{"formula": "SrAuZn3(100) surface", "sg": "No. 107", "case": "4.3 Å thick layer", "xc": "r²SCAN+SOC", "surface energy per unit area [J/m^2]": 0.88}
{"formula": "YPo(10-10) surface", "sg": "No. 225", "case": "6.3 Å thick layer", "xc": "r2SCAN", "surface energy per unit area [J/m^2]": 0.66}
{"formula": "Co4PtNi(110) surface", "sg": "No. 25", "case": "6.2 Å thick layer", "xc": "r2SCAN", "surface energy per unit area [J/m^2]": 2.05}
{"formula": "Ta2NbGe2(100) surface", "sg": "No. 127", "case": "10.2 Å thick layer", "xc": "WC", "remark": "doubtful: it includes the strain energy of another functional's geometry", "surface energy per unit area [J/m^2]": 2.20}
{"formula": "Lu2S2Te(010) surface", "sg": "No. 71", "case": "13.1 Å thick layer", "xc": "r2SCAN", "surface energy per unit area [J/m^2]": 0.47}
{"formula": "BaVNiP2", "sg": "I-4m2", "case": "(100) surface, 3.9 Å film", "xc": "HSE06", "remark": "doubtful: it includes the strain energy of another functional's geometry", "surface energy per unit area [J/m^2]": 1.02}
{"formula": "Ta8Nb3(110) surface", "sg": "No. 12", "case": "8.9 Å thick layer", "xc": "r2SCAN", "surface energy per unit area [J/m^2]": 2.68}
{"formula": "Al5NP3As", "sg": "Imm2", "case": "(010) surface, 5.7 Å film", "xc": "HSE06", "remark": "doubtful: it includes the strain energy of another functional's geometry", "surface energy per unit area [J/m^2]": 1.01}